DFT results

Compound; Symmetry; Case; Theory; Remark; Result
Ga2AlIn2N5; R3m; -; r²SCAN; -; average electron effective mass 0.13 m₀
Ga5BP6; Pmm2; -; PET-OMAD-S+D3(BJ) (machine-learned potential); -; "Hill-averaged shear modulus GH 51.98 GPa; modulus of elasticity (Hill average) 131.4 GPa; Poisson's ratio from the Hill-averaged bulk and shear moduli 0.264; theoretical Vickers hardness (Hv, empirical model) 7.848 GPa; longitudinal wave velocity of the polycrystalline aggregate 6.205 km/s; S-wave velocity of the polycrystalline material 3.514 km/s"
Ti6Mo2CuNi3; I4mm; -; AM05; doubtful: it includes the strain energy of another functional's geometry; enthalpy of formation -0.23 eV atom⁻¹
La2N; P4/mmm; -; PBEsol; -; K0 79 GPa
ZrIrCuZn; I-4m2; on the lattice of ZrIrPtZn; BEEF-vdW; -; "density of states within about 0.2 eV of the Fermi energy 0.637 states/eV per atom; average band velocity magnitude at EF 2.975 10⁵ m/s"
Tl2BaPtO4; I-4m2; -; r2SCAN+D3(BJ)-ATM; -; mean atomic volume 17.5 Å³/atom
MoCu5; Cmmm; on the lattice of MoNi5; EAM (force field); without LO-TO splitting; top zone-centre optical mode 316 1/cm
Ba2Cu3AgO4; C2/m; -; HSE06; without LO-TO splitting; top zone-centre optical mode 612 1/cm
Hf2ZrTiS8; Pm; -; rVV10; doubtful: the cell and its end members may not have kept one structure; mixing energy relative to HfZrS4 and HfTiS4 in the P2/m structure 6.482 meV/atom
YScC; P2/m; +0.8% uniaxial strain along [010]; PET-OMat-S (machine-learned potential); -; lowest zone-centre optic mode frequency (negative when imaginary) 124.2 1/cm
Rb2NbSeI2Br3; Fmm2; -; PBEsol; doubtful; directionally averaged hole effective mass (harmonic mean) 1.081 m₀
LiScAgAl; F-43m; -; HSE12s; -; lowest zone-centre optic mode frequency (negative when imaginary) 178.9 1/cm